Computed values

Crystal; Symmetry; System; Functional; Remark; Result; experiment
Cd3 Se2 Te1; I-4m2, tetragonal; neutral Cd self-interstitial, relative to the pure elements, supercell of 30 atoms; PBEsol; -; formation energy E_f 1.93 eV; -
Nb2In; I4/mmm; -; LDA; -; DOS near EF (about ±0.4 eV) 0.915 states/eV per atom; -
MAX-phase Nb2GaC; -; Mo dopant on a Nb site, on 1 of 16 sublattice sites; BEEF-vdW; doubtful: it includes the strain energy of another functional's geometry; ΔE_sub 0.83 eV; -
S4 Se2 Sn2 Zr1; C2/m, monoclinic; -; BEEF-vdW; doubtful; orientationally averaged effective hole mass (harmonic average) 0.595 m₀; -
Zr2Sb; I4/mmm; neutral Sb vacancy, 30-atom cell, Zr-rich; PET-OMat-S (machine-learned potential); -; formation energy E_f 2.14 eV; -
La2 Pt2 Y3; P-1, triclinic; -; r2SCAN; -; DOS near EF (about ±0.4 eV) 1.106 states/eV per atom; -
perovskite LaVO3; Pnma, orthorhombic; -; PBEsol; not the ground state; "DOS near EF (about ±0.4 eV) 0.497 states/eV per atom; spin polarization ratio near the Fermi energy 83.76 %; maximum atom-resolved spin moment 1.384 μ_B"; ordered moment 1.2 μB (for V)
Fe2 Na2 O1 Se2(100) surface; I4/mmm, tetragonal; 10.0 Å thick layer; HSE06; doubtful: it includes the strain energy of another functional's geometry; surface energy per unit area 0.73 J m⁻²; -
Mg2 S3 Te1 Zn2(010) surface; Cm, monoclinic; 6.0 Å thick layer; HSE12; -; calculated bandgap 3.66 eV; -
Ga1 Pd3 Pt12; P4/mmm, tetragonal; neutral Pt vacancy (site 3 of 5), 32-atom simulation cell; r2SCAN; -; "average nearest-neighbor outward relaxation at the defect site -0.032 Å; maximum atomic displacement in the host lattice 0.056 Å"; -
Cl2 I1 Na1(11-20) surface; P63/mmc, hexagonal; 10.9 Å thick layer; MS0; doubtful: it includes the strain energy of another functional's geometry; surface energy per unit area 0.11 J m⁻²; -
Mo3 Pt2 W3; P-4m2, tetragonal; -; PBEsol; -; volume 15.2 Å³ per atom; -